DFT results

Compound	Symmetry	System	Functional	Result
Ti$_{6}$CN$_{5}$	P2/m, monoclinic	P atom occupying a N lattice site (PN) (site 3 of 3), doped with 20% phosphorus	DFT (PBEsol)	unit-cell parameter a 5.349 Å; lattice constant b 3.051 Å; lattice constant c 7.575 Å; doped-site bond distance d$_{avg}$, averaged over the 6 nearest neighbours 2.349 Å; per-atom volume change ΔV/V$_{0}$ 9.715 %
Mg2SiO4	P-3m1	Na substituting for Mg (site 1 of 2), 12.5% Na	DFT (PBEsol)	unit-cell parameter a 5.969 Å; lattice constant c 4.863 Å; doped-site bond distance d$_{avg}$, averaged over the 6 nearest neighbours 2.240 Å; per-atom volume change ΔV/V$_{0}$ 2.043 %
HfTiO4	C2/m	Zr substituting for Hf, 1 in 6	DFT (PBEsol)	unit-cell parameter a 10.80 Å; lattice constant b 3.910 Å; lattice constant c 7.690 Å; doped-site bond distance d$_{avg}$, averaged over the 6 nearest neighbours 2.066 Å; per-atom volume change ΔV/V$_{0}$ 0.322 %
TaNb$_{2}$CN$_{2}$	Amm2, orthorhombic	-	DFT (r2SCAN)	unit-cell parameter a 2.867 Å; lattice constant b 2.987 Å; lattice constant c 15.48 Å; ρ 10.19 g/cc; mean nearest-neighbor separation 2.233 Å; mean interatomic distance between tantalum and its 6 nearest neighbouring atoms 2.244 Å
TiCuAl4	I4/mmm	Si substituting for Al, 1 in 16	DFT (PBEsol)	unit-cell parameter a 6.282 Å; lattice constant c 5.486 Å; doped-site bond distance d$_{avg}$, averaged over the 6 nearest neighbours 2.633 Å; per-atom volume change ΔV/V$_{0}$ -1.357 %
MgZn5O6	P3m1	Cl substituting for O (site 2 of 6), 1 in 18	DFT (PBEsol)	unit-cell parameter a 3.282 Å; lattice constant c 15.84 Å; doped-site bond distance d$_{avg}$, averaged over the 4 nearest neighbours 2.419 Å; per-atom volume change ΔV/V$_{0}$ 3.833 %
Sn$_{3}$C$_{2}$Ge	P3m1, trigonal	N atom occupying a C lattice site (NC) (site 2 of 2), doped with 25% nitrogen	DFT (PBEsol)	unit-cell parameter a 3.794 Å; lattice constant c 9.517 Å; doped-site bond distance d$_{avg}$, averaged over the 4 nearest neighbours 2.233 Å; per-atom volume change ΔV/V$_{0}$ 1.337 %
AlGaP$_{2}$	P1, triclinic	-	DFT (PBEsol)	unit-cell parameter a 3.858 Å; lattice constant b 6.679 Å; lattice constant c 6.681 Å